formula & symmetry & functional & mean bond length between the Ni site and its 4 nearest neighbours [Å] \\
\hline
NiSnSeS₂ & C2/m, No. 12 & r2SCAN+rVV10 & 2.281 \\